{"formula": "orthorhombic Y4AlSe2", "sg": "Cmcm, #63", "xc": "r2SCAN+rVV10", "unscreened Drude plasma frequency ħω_p [eV]": 2.14, "minimum principal-axis bare plasma energy ħω_p,min [eV]": 1.55, "lowest plasmon excitation energy [eV]": 13.58, "solar absorptance of an opaque sample [%]": 53, "luminous transmittance of a 10 nm thick film [%]": 37, "spectral width of the hyperbolic regime [eV]": 0.00}
{"formula": "monoclinic MgSbH", "sg": "P2/m, #10", "xc": "DFT-r2SCAN", "computed Eg [eV]": 0.00}